First-principles data

r2SCAN+rVV10 run on single Al atom on suspended single-layer GaSe with one V_Se in the top face, at the preferred binding site (remark: a lower state that displaces an atom of the sheet isn't counted) finished: height above the sheet's mid-plane = 0.44 Å, Bader charge of Al = 1.68 e, Hirshfeld moment of Al = 0.18 μB, net spin moment = 1 μB, shortest Al-Ga distance = 2.42 Å, shortest Al-Se distance = 2.54 Å
PBEsol on r2SCAN geometries run on Y (P6₃/mmc), (101̄1) coherent twin boundary (remark: not checked against measurements) finished: fault energy = 55.7 mJ/m²
r2SCAN run on amorphous Ga-Zn oxide (Ga:Zn = 1:5), H atom (neighbours Zn at 1.82 Å (which has 2 O), Zn at 1.83 Å (3 O), Zn at 1.86 Å (3 O); nearest O at 2.83 and 2.91 Å) at an O vacancy holding one H (charge 0; as H on metal; the missing O was bonded to 4 Zn; nearest metals Zn at 1.8 Å, Zn at 1.8 Å, Zn at 2.2 Å, Zn at 2.7 Å and Zn at 3.3 Å) (remark: not checked against measurements; a learned potential made the glass; it may ionize in a larger cell; this form is never the stable one in HSE06) finished: isotropic ¹H hyperfine coupling = 12.1 MHz, principal ¹H hyperfine value (smallest in size) = 10.8 MHz, principal ¹H hyperfine value (middle in size) = 11.1 MHz, principal ¹H hyperfine value (largest in size) = 14.5 MHz
ωB97M-V/SMD//B3LYP-D4 with no outer waters run on [Pb(C₅H₇O₂)(H₂O)₃]⁺ dissolved in water, roughly square pyramidal, singlet, ligand bound by 2 carbonyl O; ligand, in any protonation state: acetylacetonate finished: HOMO energy = -8.874 eV, LUMO energy (may be a diffuse state) = 0.635 eV, continuum solvation energy = -287.1 kJ/mol, dipole moment (about the center of mass) = 2.67 D
r2SCAN molecular dynamics run on uncovered Pt(111) substrate, one impact of a neutral 6.8 eV Xe atom, 30° off normal, 0 K slab, initial line of flight 0.68 and 1.95 Å from two Pt atoms of the top layer, depth z positive into the slab from the outermost host atom (remark: one trajectory, not a mean) finished: kinetic energy of the slab (at 354.2 fs) = 2.23 eV
PBE0-D3(BJ)//ωB97X-D3(BJ) run on gas-phase dissociative ionization e⁻ + SnH2(OMe)2 → SnH2(OMe)⁺ + OCH3 + 2 e⁻ (remark: not checked against measurements) finished: thermochemical threshold energy at 0 K = 10.45 eV
CCSD(T)//ωB97X-D3(BJ) run on gas-phase dissociative electron attachment e⁻ + MeNHNH2 → CH3NNH2⁻ + H, parent molecule: methylhydrazine (remark: not checked against measurements) finished: thermochemical threshold energy at 0 K = 3.40 eV
r2SCAN+rVV10 run on Pca2_1 Hf₀.₅Zr₀.₅O₂(001) ferroelectric capacitor with Co-terminated CoSi₂(001) electrodes under short-circuit boundary conditions, 8 cation planes thick, ordered alloy, fluorite-type CoSi2 strained to fit the film, abrupt single-domain model, polarization counted from cubic fluorite, polarized from bottom to top, with one O moved from the film's outermost layer into the electrode at the top interface, one per 53 Å², neutral cell, planes counted from the interface that the polarization points away from (remark: not checked against measurements; the electrode is strained by up to 5.1%) finished: density of states at the Fermi level in cation plane 7 = 0.012 per eV per cation, density of states at the Fermi level in cation plane 8 = 0.15 per eV per cation
HSE06 on r2SCAN geometries run on non-crystalline In–Ga–Zn oxide with [In]:[Ga]:[Zn] = 2:1:1, In atom (bonded to 5 O; 3.89 Å from the defect) at interstitial H (charge -1; as H on metal; nearest metals Ga at 1.8 Å, In at 2.1 Å, Zn at 2.6 Å, Zn at 2.7 Å and In at 3.0 Å) (remark: such values missed their lab check, which had only other elements; a learned potential made the glass; usually not the lowest form at this charge) finished: quadrupole coupling C_Q of ¹¹⁵In = 318 MHz
transition-state theory on r2SCAN+rVV10 run on bare (0001) face of ruthenium, reaction [C4H9S]* + MoCl5 → Cl* + [C4H9S]MoCl4 at a full inhibitor layer of butanethiol (bound by BuSH → C4H9S* + ½ H2; 5.7 per nm²), in-plane cell area 1.57 nm², pressure of the gas 10 Pa (remark: not checked against measurements; each molecule is taken to wait as the bound ion; from a constrained structure, not a true saddle; the adsorbed precursor is ionized, so this holds only at about one per cell; the separated products may be too high; the top may be a constrained point on the way into the layer; with estimated vibrations) finished: log10 of the net rate per site in s⁻¹, ignoring competing reactions (250 °C) = -8.7, log10 of the net rate per site in s⁻¹, ignoring competing reactions (400 °C) = -5.8, log10 of the net rate per site in s⁻¹, ignoring competing reactions (550 °C) = -4.9
PBEsol run on Co impurity in the Σ27 (115)/[11̄0] symmetrical tilt grain boundary of fcc Cu, 1.00 nm² per solute atom (remark: only its sign in r2SCAN was checked against measurements) finished: Rice-Wang change in the work of separation per solute atom (negative if embrittling) (solute at its most stable site on either fracture surface) = -0.09 eV
ωB97M-V//ωB97X-D3(BJ) run on gaseous TaO(OMe)2, name: dimethoxooxotantalum (remark: not checked against measurements) finished: vertical ionization energy = 7.77 eV, adiabatic ionization energy = 7.29 eV, vertical electron affinity = 0.89 eV, adiabatic electron affinity = 1.02 eV, anion vertical detachment energy = 1.14 eV
TASK run on TiNiSi-type ScRuSi (remark: not checked against measurements) finished: ballistic conductance per area (across the (111) plane) = 0.605 ×10¹⁵ S/m², ballistic conductance per area (mean over all planes) = 0.549 ×10¹⁵ S/m²
LC-ωPBE-D3(BJ)/SMD//B3LYP-D4 run on HF-induced Si–Si bond breaking in water at a SiF₂-Si edge position of the H-passivated Si10 cage mimicking Si(100), associative attack at 1 molar etchant, with 3 more water molecules included explicitly (remark: this method missed its lab check; in ωB97M-V/SMD it lies below a neighboring minimum, so is no barrier from that side) finished: Gibbs energy of the first transition state relative to the separated reactants (Si-F forms and H transfer, 25 °C) = 32.0 kJ/mol
B3LYP-D4/C-PCM with no outer waters run on [Co(C₅H₇O₂)(H₂O)₄]⁺ dissolved in water, octahedral, quartet, ligand bound by 2 carbonyl O; ligand, in any protonation state: acetylacetonate finished: O-H bond length of the most positive H = 0.971 Å, zero-point energy = 547.9 kJ/mol, coordination number of Co = 6
PBE0-D3(BJ)/SMD//B3LYP-D4 with no outer waters run on reaction [Sn(OH)₄(H₂O)₂] + NH₂OH ⇌ [Sn(NH₂OH)(OH)₄(H₂O)] + H₂O in aqueous solution, ligand, in any protonation state: hydroxylamine (remark: not checked against measurements, and ωB97M-V/SMD's mean absolute error on binding constants is 8.1 log units) finished: log10 of the equilibrium constant at 25 °C = 4.5
scalar-relativistic CCSD(T) run on palladium–lead neutral-atom pair in isolation, lowest electronic state found, relative to the separated-atom limit (remark: not checked against measurements; lacks spin-orbit coupling, which matters here) finished: interaction energy (2 Å apart) = 0.457 eV, interaction energy (2.2 Å apart) = -1.838 eV, interaction energy (2.4 Å apart) = -2.415 eV
r2SCAN + T-matrix and Boltzmann transport run on 4H-SiC, Sb-for-C substitution, 4H polytype, C(h) site, q = +1, no phonon-carrier scattering, defect concentration 1×10²⁰ cm⁻³, directionally averaged (remark: this method missed its lab check on dopants that give free carriers; the defect's scattering is probably a little low) finished: reduction of the lattice thermal conductivity at 300 K = 66 %, added thermal resistivity at 300 K = 4.5 m K/kW
r2SCAN+rVV10 run on freestanding HfO₂ membrane with (111) faces and 5 cation layers, derived from the polar oIII polymorph (Pca2_1), polar axis c, in-plane lattice relaxed, with areas as cut, with 1 × (OH⁻ added on the positive face and H⁺ added on the negative face) per 45 Å² cell (remark: not checked against measurements) finished: mean bond length of O bound to 3 cations (at the polarization's positive face) = 2.16 Å, mean Bader charge of O bound to 3 cations (at the polarization's positive face) = -1.32 e, mean bond length of O bound to 4 cations (at the polarization's positive face) = 2.17 Å, mean Bader charge of O bound to 4 cations (at the polarization's positive face) = -1.34 e, mean bond length of OH bound to 2 cations (at the polarization's positive face) = 2.21 Å, mean Bader charge of OH bound to 2 cations (at the polarization's positive face) = -0.69 e
r2SCAN run on alpha-quartz SiO₂ (P3₂21), Hg-for-Si substitution, net spin moment: 0 μB for charge 0, 1 μB for charge -1, metastable defect configuration for charge -1 (remark: a lower electronic state was found; such values missed their lab check) finished: relaxation energy (charge 0, from the geometry of charge -1) = 1.20 eV, relaxation energy (charge -1, from the geometry of charge 0) = 4.61 eV
r2SCAN + T-matrix and Boltzmann transport run on B3 AlAs, N-for-As substitution, neutral defects, 1 × 10²⁰ cm⁻³, 300 K, RTA (remark: this method missed its lab check) finished: phonon frequency (below which 50% of the heat is carried) = 1.8 THz, phonon mean free path (below which 50% of the heat is carried) = 410 nm
r2SCAN run on interstitial O at the Σ3 (112)[1-10] symmetric tilt grain boundary in CsCl-type RhAl, one solute atom per 0.87 nm² (remark: not checked against measurements) finished: Rice-Wang change in the work of separation per solute atom (negative if embrittling) (solute at its most stable site on either fracture surface) = -1.62 eV, change in the work of separation per area (solute at its most stable site on either fracture surface) = -0.30 J/m², free-surface segregation energy from an interstitial site in bulk RhAl (negative if bound) (solute at its most stable site on either fracture surface) = -3.35 eV
optB88-vdW//rev-vdW-DF2 run on splitting of chemisorbed SiH₃Br into adsorbed SiH₂Br and a hydrogen adatom on Si-terminated Mo₅Si₃(110) (remark: not checked against measurements) finished: reaction energy (each species adsorbed separately) = -0.80 eV
DD-PBE0 on r2SCAN geometries run on interstitial In in organosilicate glass (SiCOH), CH3/Si = 1/3, charge state +2, EF at midgap, averaged over the lowest-energy site of each cell (remark: not checked against measurements; the glass is a bond-switching model) finished: solution energy (against a free In atom) = 1.11 eV